Computed values

CdZnF4 (I41/a) / HSE06 / calculated minimum direct energy gap 5.97 eV
Nb$_{3}$Ni (#223) / r²SCAN / D$_{calc}$ 8.60 g cm⁻³ / formation energy ΔE$_{cp}$ relative to the most competing phases 60 meV/atom / cohesive energy E$_{c}$ 6.03 eV atom⁻¹ / DOS(E$_{F}$) 0.95 per eV per atom
NaZn$_{3}$InTe$_{5}$ (#198) / r²SCAN+rVV10 / D$_{calc}$ 5.50 g cm⁻³ / formation energy ΔE$_{cp}$ relative to the most competing phases 35 meV/atom / cohesive energy E$_{c}$ 2.71 eV atom⁻¹
Ti$_{4}$Ge$_{2}$N$_{3}$ (#164) / r²SCAN / enthalpy of formation -1.36 eV atom⁻¹